Simulation summary

Within DFT-PBEsol, AlB2-type manganese diboride is found to have a density of states N(E) averaged over approximately E_F ± 0.4 eV of 0.269 states/eV per atom and a largest atomic spin magnetic moment of 2.135 μB. In the lab, MnB2 (P6/mmm) shows an ordered moment of 2.6 μB (for Mn, 77 K). Within DFT-PBEsol, the (101) surface of ZrNb4Mn5 (P4/mmm) (9.0 Å film) is found to have a magnetization M of 0.47 Bohr magnetons per atom. ThCr2Si2-type RbCo2Se2 (I4/mmm) was studied in HSE03, where its magnetization M equals 1.00 Bohr magnetons per atom. the (11-20) hexagonal Ni₂SnSb surface (P-6m2) (7.8 Å film) was studied in HSE12s, where its density of states N(E) averaged over approximately E_F ± 0.2 eV equals 0.595 states/eV per atom. the (010) monoclinic InGa₃N₃As surface (Cm) (3.5 Å film) was studied in HISS, where its conduction band minimum below the vacuum level equals 2.91 eV. Within TM, a neutral V_{Ag} center (12-fold site) in monoclinic ScAg₈Zn₄ (C2/m) (26-atom cell, from the pure elements) (remark: doubtful: it includes the strain energy of another functional's geometry) is found to have a formation energy of 1.24 eV. Within DFT-r2SCAN, the (010) monoclinic Cs₂SiH₂F₄ surface (C2/m) (5.9 Å film) is found to have an IP of 5.57 eV. A B atom occupying a Zn lattice site in chalcopyrite zinc silicon arsenide (1 in every 8 substituted) was studied in DFT-HSE06, where its calculated maximum bandgap in the neighbourhood of the Fermi energy equals 0.872 eV and its calculated HOMO-LUMO gap equals 0.000 eV. When undoped ZnSiAs2 (chalcopyrite, I-42d) is measured, the band gap is 1.7 eV (300 K, direct). the (110) tetragonal Ta₂MnFe surface (P4/mmm) (6.4 Å film) was studied in DFT-PBEsol, where its magnetization M equals 0.20 Bohr magnetons per atom. Within DFT-PBEsol, a Ru_{Gd} center (site 1 of 2) in cubic gadolinium oxide (1 in 16) is found to have a lattice parameter a of 10.64 Å, a mean distance between the dopant and its 6 nearest neighbours of 2.119 Å and a relative change in volume per atom of -2.180 %. the (110) cubic HfAu₂Zn surface (Fm-3m) (4.6 Å film) was studied in DFT-r2SCAN, where its specific surface energy equals 1.22 J/m^2. A neutral Hᵢ center in monoclinic Ge₉C (Cm) (30-atom cell, Ge-rich) was studied in DFT (LDA) (remark: doubtful: it includes the strain energy of another functional's geometry), where its formation energy equals -1.02 eV. Within HSEsol, the (010) orthorhombic NiCuAl surface (Cmcm) (5.9 Å film) is found to have a WF of 4.65 eV. Within vdW-DF-cx, a neutral Fᵢ center in orthorhombic K₃Ta₂NbO₉ (Cmmm) (30-atom cell) is found to have a calculated HOMO-LUMO gap of 0.903 eV. TiMnCoPt (F-43m) was studied in optPBE-vdW, where its density of states N(E) averaged over approximately E_F ± 0.4 eV equals 0.922 states/eV per atom, its DOS spin polarization near E_F equals -14.06 % and its largest atomic spin magnetic moment equals 3.501 μB. Within DFT-PBEsol, orthorhombic Na₂NiCrF₇ (Imma) is found to have a magnetization M of 0.45 Bohr magnetons per atom. A neutral V_{In} center in monoclinic BaAgInP₂ (C2/m) (30-atom cell) was studied in DFT-r2SCAN, where its average outward movement of the atoms coordinating the defect site equals -0.059 Å and its maximum change in position of a host atom equals 0.800 Å. the (010) monoclinic MgCd₂O₃ surface (Cc) (10.4 Å film) was studied in DFT (LDA) (remark: doubtful: it includes the strain energy of another functional's geometry), where its specific surface energy equals 1.18 J/m^2. Within DFT-HSE06, a neutral V_{Mo} center in trigonal CsFeMo₂O₈ (P-3m1) (36-atom cell) (remark: not the ground state; doubtful) is found to have a calculated maximum bandgap in the neighbourhood of the Fermi energy of 2.922 eV. Within rVV10, the (110) tetragonal Y₃PdCu₂ surface (P4/mmm) (4.9 Å film) is found to have a density of states N(E) averaged over approximately E_F ± 0.2 eV of 0.984 states/eV per atom. Within DFT-PBEsol, Sr2Ni2GeSi (P4mm) is found to have a density of states N(E) averaged over approximately E_F ± 0.4 eV of 0.722 states/eV per atom. A Li_{Nb} center in hexagonal NbAu₂ (P6/mmm) (1 in 9) was studied in DFT-PBEsol, where its density of states N(E) averaged over approximately E_F ± 0.4 eV equals 0.374 states/eV per atom. monoclinic ordered GaP₀.₄As₀.₄Sb₀.₂ (C2) was studied in DFT-HSE06, where its electron effective mass m* equals 0.09 m₀. Within DFT-PBEsol, an Ir_{Pt} center in cubic RhPtSi (F-43m) (1 in 8) is found to have a density of states N(E) averaged over approximately E_F ± 0.4 eV of 0.370 states/eV per atom.